Simulation summary

a-In-Zn-O (cation ratio In:Zn = 1:1), O atom (bonded to 1 In and 2 Zn; 2.02 Å from the defect) at interstitial H (charge -1; as a hydroxyl; nearest metals Zn at 2.4 Å, Zn at 2.5 Å, Zn at 2.6 Å, Zn at 2.8 Å and In at 3.3 Å) by r2SCAN meta-GGA (remark: not checked against measurements; a learned potential made the glass; it may ionize in a larger cell; metals trap two of the electrons, and in HSE06 such forms are almost never as stable as charge +1; without the cell's charged background, about 0.2 eV higher per unit of positive charge; with the core hole its sign may differ) -> O 1s XPS binding energy shift (initial-state approximation) referenced to the mean of all O sites in the defect-free film 0.21 eV, O 1s binding energy shift without final-state effects, relative to the same atom in the absence of the defect 0.25 eV
a-In-Ga-O (cation ratio In:Ga = 2:1), Ga atom (neighbours O at 1.85, 1.90 and 1.98 Å; H at 1.57 Å; nearest metal Ga at 3.10 Å; 1.57 Å from the defect) at interstitial H (charge -1; as H on metal; nearest metals Ga at 1.6 Å, In at 2.5 Å, In at 2.8 Å, In at 3.0 Å and Ga at 3.2 Å) by HSE06 on r2SCAN geometries (remark: such values missed their lab check; a learned potential made the glass; usually not the lowest form at this charge; the sign means little, as η is near 1) -> quadrupole interaction constant C_Q of the ⁷¹Ga nucleus 22.4 MHz, quadrupolar asymmetry parameter η_Q 0.99
bare In0.5Ga0.5As(110), Cl atom (bonded to Mo) of intact adsorbed MoO2Cl2, coverage 0.69 per nm² by r2SCAN+rVV10 (remark: the alloy is an ordered stand-in) -> Cl–Mo bond length 2.29 Å, height above the topmost non-hydrogen atom of the adsorbate-free surface 3.4 Å
intermediate in the aqueous oxidation of the Si-Si bond of Si(SiH3)3-SiH3 (a cluster model of silicon) by peracetic acid with HF, 3 further explicit waters, etchant at 1 mol/L, its parts already together, multistep oxidation; at this point: with the bond whole by B3LYP-D4/C-PCM -> silicon–silicon separation along the bond to the leaving group 2.361 Å